Calculated properties

We ran r2SCAN+rVV10 on a wurtzite Al₀.₆₇Sc₀.₃₃N(0001) film sandwiched between two Mo(110) electrodes under short-circuit boundary conditions (8 cation planes thick, ordered alloy with zigzag chains of the rarer cation, bcc Mo strained to fit the film, single domain, with Ti in place of the metal of the electrode's first plane at its top interface, polarized toward the top interface, at the interface that the polarization points toward) (remark: not checked against measurements; an interface reacted) and found that its areal density of N(film)–Ti(electrode) contacts is 12.1 per nm², its d_min(N_film–Ti_electrode) is 1.96 angstrom, its avg. contact length, film N to electrode Ti is 2.11 angstrom, its areal density of N(film)–Mo(electrode) contacts is 1.2 per nm², its d_min(N_film–Mo_electrode) is 2.26 angstrom and its avg. contact length, film N to electrode Mo is 2.26 angstrom.

When a wurtzite-type Al₀.₆₇Sc₀.₃₃N(0001) capacitor with Ti-terminated TiN(111) electrodes at zero bias (8 cation planes thick, ordered alloy with zigzag chains of the rarer cation, rock-salt TiN strained to fit the film, single domain, with Si in place of all the outermost cations at its top interface, polarized away from the top interface, at the interface that the polarization points away from) is calculated with r2SCAN+rVV10 (remark: not checked against measurements; the electrode is strained by up to 5.6%; an interface reacted), the areal density of N(film)–Ti(electrode) contacts is 32.6 per nm², the d_min(N_film–Ti_electrode) is 1.99 angstrom, the avg. contact length, film N to electrode Ti is 2.12 angstrom, the areal density of Si(film)–Ti(electrode) contacts is 21.7 per nm², the d_min(Si_film–Ti_electrode) is 2.61 angstrom and the avg. contact length, film Si to electrode Ti is 2.86 angstrom.